Calculated properties

compound; symmetry; theory; shear elastic modulus [GPa]; Young's modulus of elasticity [GPa]
tetragonal Mo4Ge3Si5; P4/nmm, No. 129; r²SCAN; 178; 412
triclinic MoB2O6; P-1, No. 2; r²SCAN; 17; 42
Mg5Rh4Hg2; I4/mmm; r²SCAN; 32; 87
tetragonal MnCoRhSb; P4/nmm, No. 129; r²SCAN; 80; 209